First-principles data

| Compound | Case | Functional | Remark | Result |
|---|---|---|---|---|
| clean (110) surface of tungsten | reaction [S]* + Mo(MeCp)(CO)2(NO) → [S]Mo(MeCp)(CO)(NO)* + CO (Mo(MeCp)(CO)2(NO) = dicarbonyl(methylcyclopentadienyl)(nitrosyl)molybdenum) at a full inhibitor layer of butanethiol (bound by BuSH → C4H9* + S* + ½ H2; 2.7 per nm²), surface cell area 1.48 nm² | r²SCAN+rVV10 | - | reacting Mo-S distance at the transition state 2.77 Å; reacting Mo-C distance at the transition state 2.58 Å |
| clean (110) surface of molybdenum | reaction [S]* + Mo(CO)6 → [S]Mo(CO)5* + CO at a full inhibitor layer of benzenethiol (bound by PhSH → C6H5* + S* + ½ H2; 2.0 per nm²), surface cell area 1.54 nm² | r²SCAN+rVV10 | an unconfirmed saddle | reacting Mo-S distance at the transition state 3.95 Å; reacting Mo-C distance at the transition state 2.82 Å |
| amorphous Al₂O₃ with 7.2 OH per 100 Å² of surface | reaction [CH3S]* + MoO2Cl2 → Cl* + [CH3S]MoO2Cl at a full inhibitor layer of methanethiol (bound by MeSH + OH* → CH3S* + H2O; 4.5 per nm²), less one molecule per cell,, surface cell area 1.11 nm² | r²SCAN+rVV10 | one patch of a glass that a learned potential made; the slab has a lower form | reacting Mo-S distance at the transition state 2.45 Å; reacting Cl-Al distance at the transition state 2.73 Å; reacting Mo-Cl distance at the transition state 2.54 Å; reacting S-Al distance at the transition state 2.42 Å |